{"formula": "tetragonal W₅Ge₄Si₆", "sg": "I4mm, No. 107", "xc": "DFT-r2SCAN", "average DOS within approximately ±0.4 eV of the Fermi level [states/eV per atom]": 0.148}
{"formula": "Au3In3S3TeSe2", "sg": "Cm", "xc": "DFT-r2SCAN", "remark": "doubtful: this method may have relaxed the cell to another structure than the given one", "average DOS within approximately ±0.4 eV of the Fermi level [states/eV per atom]": 0.220, "G_VRH [GPa]": 8.51, "VRH-averaged elastic modulus E [GPa]": 23.67, "ΔH_mix relative to AuInSTe (R3m) and AuInSSe (R3m) [meV/atom]": -1.512}
{"formula": "ZrTi4NbN6", "sg": "P2/m", "case": "neutral Nb-on-Ti antisite (site 1 of 2), 24-atom cell", "xc": "DFT-r2SCAN", "average DOS within approximately ±0.4 eV of the Fermi level [states/eV per atom]": 0.427}
{"formula": "hexagonal MoTiTe₄", "sg": "P6̄m2, No. 187", "case": "point defect Liᵢ⁰, cell size N_atoms = 24", "xc": "r2SCAN+rVV10", "average DOS within approximately ±0.4 eV of the Fermi level [states/eV per atom]": 0.358}
{"formula": "LaPd6Te2", "sg": "Cm", "xc": "SOGGA", "average DOS within approximately ±0.4 eV of the Fermi level [states/eV per atom]": 0.507}
{"formula": "cubic Ti₄Nb₄Mo₄Co₃Cu", "sg": "P4̄3m, No. 215", "xc": "DFT-PBEsol", "average DOS within approximately ±0.4 eV of the Fermi level [states/eV per atom]": 0.811, "highest Γ-point phonon frequency of the simulation cell [cm⁻¹]": 299.1, "ΔH_mix relative to TiNbMoCo (F4̄3m) and TiNbMoCu (F4̄3m) [meV/atom]": 10.10}
{"formula": "Tc2P3", "sg": "C2/m", "case": "neutral C interstitial, 30-atom cell", "xc": "DFT-HSE06", "average DOS within approximately ±0.4 eV of the Fermi level [states/eV per atom]": 0.167}
{"formula": "CdSnTe2", "sg": "P4/mmm", "xc": "DFT-r2SCAN", "average DOS within approximately ±0.4 eV of the Fermi level [states/eV per atom]": 0.213, "G_VRH [GPa]": 24.34, "VRH-averaged elastic modulus E [GPa]": 62.60, "Poisson's ratio (Hill)": 0.286, "longitudinal sound velocity v_l (polycrystalline) [km/s]": 3.474, "aggregate shear-wave velocity V_S [km/s]": 1.902}
{"formula": "orthorhombic Ni₄AlGe", "sg": "Pmc2₁, No. 26", "case": "point defect Al_Ge⁰, cell size N_atoms = 24", "xc": "DFT-r2SCAN", "average DOS within approximately ±0.4 eV of the Fermi level [states/eV per atom]": 0.550}
{"formula": "tetragonal ScRh₂Si₂", "sg": "I4/mmm, No. 139", "case": "point defect Ni_Rh, 1 in every 10 substituted", "xc": "TM", "average DOS within approximately ±0.4 eV of the Fermi level [states/eV per atom]": 0.462}
{"formula": "rhombohedral Y₈PSe₄S₃", "sg": "R3̄m, No. 166", "case": "point defect Cᵢ⁰, cell size N_atoms = 32", "xc": "DFT-PBEsol", "average DOS within approximately ±0.4 eV of the Fermi level [states/eV per atom]": 0.367}
{"formula": "Pd6NiCu", "sg": "C2/m", "case": "neutral Pd vacancy (next to 3 Cu, 1 Ni and 8 Pd), 32-atom cell", "xc": "DFT-PBEsol", "average DOS within approximately ±0.4 eV of the Fermi level [states/eV per atom]": 1.436, "electron spin polarization in an energy window around E_F [%]": -28.24, "largest local spin magnetic moment μ_spin [μB]": 0.930}
{"formula": "rhombohedral Ti₄CrCN₄", "sg": "R3̄m, No. 166", "case": "point defect Ti_Cr⁰, cell size N_atoms = 40", "xc": "DFT-r2SCAN", "average DOS within approximately ±0.4 eV of the Fermi level [states/eV per atom]": 0.378, "electron spin polarization in an energy window around E_F [%]": -4.05, "total spin moment per cell [μB]": 5.684, "largest local spin magnetic moment μ_spin [μB]": 2.312}
{"formula": "SnGe7", "sg": "Pm", "xc": "DFT-HSE06", "average DOS within approximately ±0.4 eV of the Fermi level [states/eV per atom]": 0.030}
{"formula": "monoclinic Ti₅Ru₆Zn", "sg": "C2/m, No. 12", "case": "point defect Mn_Ti (site 2 of 3), 1 in every 10 substituted", "xc": "DFT-PBEsol", "average DOS within approximately ±0.4 eV of the Fermi level [states/eV per atom]": 0.517, "electron spin polarization in an energy window around E_F [%]": 5.35, "total spin moment per cell [μB]": 2.231, "largest local spin magnetic moment μ_spin [μB]": 2.563}
{"formula": "tetragonal La₂Ir₄CoAs₃", "sg": "P4̄m2, No. 115", "xc": "DFT-PBEsol", "average DOS within approximately ±0.4 eV of the Fermi level [states/eV per atom]": 0.605, "electron spin polarization in an energy window around E_F [%]": -21.04, "largest local spin magnetic moment μ_spin [μB]": 1.559}
{"formula": "tetragonal Sc₄AgZn", "sg": "P4/mmm, No. 123", "xc": "HISS", "average DOS within approximately ±0.4 eV of the Fermi level [states/eV per atom]": 0.891}
{"formula": "monoclinic Ba₃In₂As₄", "sg": "C2/m, No. 12", "case": "point defect Sn_In, 1 in every 6 substituted", "xc": "DFT-PBEsol", "average DOS within approximately ±0.4 eV of the Fermi level [states/eV per atom]": 0.135}
{"formula": "hexagonal ZrRh₆Ge₄", "sg": "P6̄m2, No. 187", "case": "point defect Rh_Ge⁰ (9-fold site), cell size N_atoms = 33", "xc": "DFT-HSE06", "average DOS within approximately ±0.4 eV of the Fermi level [states/eV per atom]": 0.399}
{"formula": "tetragonal Y₄Cu₃Zn", "sg": "P4/mmm, No. 123", "xc": "DFT-PBEsol", "average DOS within approximately ±0.4 eV of the Fermi level [states/eV per atom]": 0.750}
{"formula": "Ti3AlB4", "sg": "Pmmm", "case": "neutral Ti vacancy (12-fold site), 32-atom cell", "xc": "OFR2", "average DOS within approximately ±0.4 eV of the Fermi level [states/eV per atom]": 0.388}
{"formula": "tetragonal IrIn₂", "sg": "I4/mcm, No. 140", "xc": "DFT (LDA)", "average DOS within approximately ±0.4 eV of the Fermi level [states/eV per atom]": 0.527}
{"formula": "orthorhombic CuMnSnSe₄", "sg": "Imma, No. 74", "case": "point defect Neᵢ⁰, cell size N_atoms = 28", "xc": "DFT-PBEsol", "average DOS within approximately ±0.4 eV of the Fermi level [states/eV per atom]": 0.372, "electron spin polarization in an energy window around E_F [%]": -9.57, "total spin moment per cell [μB]": 11.28, "largest local spin magnetic moment μ_spin [μB]": 3.405}
{"formula": "Ca2PtAl3", "sg": "R-3m", "case": "Mg substituting for Ca, 6.25% Mg", "xc": "DFT-HSE06", "average DOS within approximately ±0.4 eV of the Fermi level [states/eV per atom]": 0.352}
{"formula": "GeSbTe₃", "case": "point defect S_Te (next to 1 Ge and 2 Sb) in a sheet, 4.17% S-doped", "xc": "DFT-HSE06", "average DOS within approximately ±0.4 eV of the Fermi level [states/eV per atom]": 0.416}
{"formula": "tetragonal EuCd₁₁", "sg": "I4₁/amd, No. 141", "xc": "DFT-r2SCAN", "average DOS within approximately ±0.4 eV of the Fermi level [states/eV per atom]": 0.495, "electron spin polarization in an energy window around E_F [%]": 54.66, "largest local spin magnetic moment μ_spin [μB]": 6.571}
{"formula": "tetragonal Ba₂PdAu₃Ga₄", "sg": "P4̄m2, No. 115", "case": "point defect Vac_Ba⁰, cell size N_atoms = 30", "xc": "r2SCAN+SOC", "average DOS within approximately ±0.4 eV of the Fermi level [states/eV per atom]": 0.485}
{"formula": "Cr2InS4", "sg": "I41/amd", "xc": "r2SCAN+rVV10", "average DOS within approximately ±0.4 eV of the Fermi level [states/eV per atom]": 0.366, "electron spin polarization in an energy window around E_F [%]": 73.63, "largest local spin magnetic moment μ_spin [μB]": 3.213}
{"formula": "orthorhombic Co₃RhCu₄Al₈", "sg": "Imm2, No. 44", "xc": "DFT-HSE06", "average DOS within approximately ±0.4 eV of the Fermi level [states/eV per atom]": 0.089}
{"formula": "tetragonal FeNi₆Ge", "sg": "P4/mmm, No. 123", "case": "point defect Pt_Fe, 1 in every 4 substituted", "xc": "optB86b-vdW", "average DOS within approximately ±0.4 eV of the Fermi level [states/eV per atom]": 0.996, "electron spin polarization in an energy window around E_F [%]": -30.34, "total spin moment per cell [μB]": 16.95, "largest local spin magnetic moment μ_spin [μB]": 2.871}
{"formula": "hexagonal Ta₂VFe₃", "sg": "P6₃/mmc, No. 194", "xc": "DFT-PBEsol", "average DOS within approximately ±0.4 eV of the Fermi level [states/eV per atom]": 1.315, "electron spin polarization in an energy window around E_F [%]": -11.21, "largest local spin magnetic moment μ_spin [μB]": 0.833}
{"formula": "rhombohedral Sr₂IrNi", "sg": "R3m, No. 160", "case": "point defect Pd_Ir, 1 in every 7 substituted", "xc": "r2SCAN+rVV10", "average DOS within approximately ±0.4 eV of the Fermi level [states/eV per atom]": 1.011}